Calculated properties

Crystal  Space group  System  Theory  Remark  Energy relative to the most stable terrace site [eV]
Cu  Fm-3m  F atom adsorption on the (100) surface, F bound to 4 terrace Cu midway between steps, F–F spacing 7.6 Å parallel to the steps, which run along [011] between 11.4 Å terraces on non-reconstructed vicinal (9 -1 1)  RPBE on rescaled PBEsol geometries  not checked against measurements  0.06